We ran PBEsol on Al2B3N5 in #119 (under biaxial strain of +1% in the (100) plane) (remark: without LO-TO splitting) and found that its highest optical phonon frequency at Γ is 1103 cm⁻¹.
When Ti3MoRu2 in Cmmm is calculated with PET-OMat-S (machine-learned potential), the average volume per atom is 15.0 Å³ per atom.
We ran r2SCAN on MgH2CdO2Cl2 in #156 (remark: without LO-TO splitting) and found that its highest optical phonon frequency at Γ is 3741 cm⁻¹.
We ran PBEsol on TaCu6Al in #123 and found that its density of states within about 0.2 eV of the Fermi energy is 0.627 states/eV per atom.
We ran MACE-MPA-0 (machine-learned potential) on Mg2CdZn3S6 in #156 and found that its lowest optical phonon frequency at Γ (imaginary shown as negative) is -48.99 cm⁻¹.
When HfV2S6 in #162 is calculated with r2SCAN+D3(BJ), the lowest optical phonon frequency at Γ (imaginary shown as negative) is -116.5 cm⁻¹.
When WAg2Cu in Pmmm is calculated with PBEsol, the formation enthalpy is 0.56 eV atom⁻¹.
When CaLaRu2Sn2 in P4mm is calculated with HSE12s, the calculated band gap is 0.00 eV.